DFT results

Compound, Case, Functional, Remark, ΔE_def(sheet) [eV]
"one Sr atom on an ideal, vacancy-free GaS ML membrane (freestanding)", at the transition state for passing through, r²SCAN+rVV10, -, 4.68
single Sr atom on freestanding monolayer 1H-WS₂ with a V_W defect, at the transition state for passing through, r²SCAN+rVV10, -, 2.59
"one magnesium atom on an unsupported, defect-free monolayer of 1T-PtSe₂", at the transition state for passing through, r²SCAN+rVV10, -, 4.49
"one Ru atom on free-standing monolayer 1H-MoS₂ with one S vacancy in the top face, under 2% biaxial tensile strain", at the transition state for passing through, r²SCAN+rVV10, -, 4.79
one Ir atom on suspended single-layer 1H-MoSe₂ with one O substituting for Se on the upper side, at the transition state for passing through, r²SCAN+rVV10, -, 5.81
individual Nb atom on a free-standing 1H-WS₂ membrane with a defect cut from its upper face by removing one W and three S atoms bonded to it, at the transition state for passing through, r²SCAN+rVV10, -, 1.17
one Bi atom on free-standing monolayer 1H-MoS2 with one S vacancy in the upper face, at the transition state for passing through, r²SCAN+rVV10, -, 7.59
single Mn atom on freestanding 1H-MoSe₂ monolayer with an Se divacancy formed by removing the top and bottom Se atoms of one column, at the transition state for passing through, r²SCAN+rVV10, the top is a crossing of two electronic states, 3.24